formula & space group & case & method & remark & result \\
\hline
Ga-Zn-O in the amorphous phase (Ga:Zn at. ratio 1:5) & - & Zn atom (bonded to 3 O; to 4 O without the defect; 1.53 Å from the defect) at an O vacancy (charge 0; the missing O was bonded to 1 Ga and 2 Zn; nearest metals Ga at 1.5 Å, Zn at 1.5 Å, Zn at 2.2 Å, Zn at 3.2 Å and Zn at 3.6 Å) & HSE06 on r2SCAN geometries & such values missed their lab check; a learned potential made the glass & ⁶⁷Zn quadrupole coupling C_Q (eQV_zz/h) -14.1 MHz \\
zinc-blende InP & F-43m & S on P's site next to a vacancy of In, in its lowest form at each charge & DD-r2SCAN & the spin is unsure & relaxation volume ΔV$_{rel}$ of the 0 charge state -7.6 Å^3; lowest (most negative or least positive) strain derivative of the formation energy among defect orientations, (001) biaxial tension, q = 0 16 meV/%; largest (most positive or least negative) strain derivative of the formation energy among defect orientations, (001) biaxial tension, q = 0 38 meV/%; lowest slope of formation energy vs. tensile strain among defect orientations, uniaxial stress along [110], charge 0 -12 meV/%; dE_f/dε for uniaxial stress ∥ [110] (ε > 0 in tension, q = 0, max. over orientations) 34 meV/% \\
amorphous In-Ga oxide (In:Ga = 1:1) & - & O atom (bonded to 2 In and 2 Ga; 3.72 Å from the defect) at an O vacancy with one H 2.4 Å away (charge -1; as H on metal; the missing O was bonded to 1 In and 2 Ga; the metals nearest to the vacant site are Ga at 1.3 Å, In at 1.9 Å, Ga at 2.2 Å, Ga at 3.6 Å and In at 3.6 Å) & LAK on r2SCAN geometries & such values missed their lab check; a learned potential made the glass; metals trap two of the electrons, and in HSE06 such forms are almost never as stable as charge +1 & ¹⁷O quadrupole coupling constant (C_Q) 2.93 MHz \\
gas-phase dissociative ionization e⁻ + CoFCl(tmeda) → CoCl(tmeda) + F⁺ + 2 e⁻ & - & tmeda: tetramethylethylenediamine & B2GP-PLYP-D3(BJ)//ωB97X-D3(BJ) & not checked against measurements & 0 K thermochemical limit for the reaction 22.26 eV \\